Simulation summary

| crystal | functional | remark | point-defect segregation energy from bulk NiAl (negative if exothermic) [eV] |
|---|---|---|---|
| boundary diffusion of the substitutional-Cl/Al-site-vacancy pair along the Σ3 (112) symmetric tilt boundary with [1-10] tilt axis in CsCl-type NiAl | DFT-r2SCAN | not checked against measurements; the defect's lowest form includes an antisite, and might come apart | -1.16 |